Calculated properties

Formula & Case & Theory & Remark & Partial charge (Bader) on the reacting gallium at the transition state [e] & Partial charge (Bader) on the reacting indium at the transition state [e] & Partial charge (Bader) on the reacting hydrogen at the transition state [e] \\
\hline
clean (110) facet of In0.5Ga0.5As & etch step *AsH2 + *AsH → *As + AsH3(g) (AsH3 forming from AsH2 and a neighbouring AsH; once the site has reacted with 3 HBr), in-plane cell area of 1.46 nm² & r2SCAN+rVV10 & the alloy is an ordered stand-in; charges from the smooth valence density & 0.73 & 0.99 & -0.06 \\